DFT results

With r2SCAN, we obtain for orthorhombic AlIrRhY2 (Imm2) an interband ε2 (0.5 eV) of 64, an interband ε2 (0.75 eV) of 47, an interband ε2 (1 eV) of 28, an interband ε2 (1.25 eV) of 20, an interband ε2 (1.5 eV) of 17 and an interband ε2 (2 eV) of 13.